First-principles data

Y4SeS2 in R-3m, (11-20) surface, 9.6 Å film
functional: PET-OMAD-S (machine-learned potential)
surface energy per unit area: 1.07 J m⁻²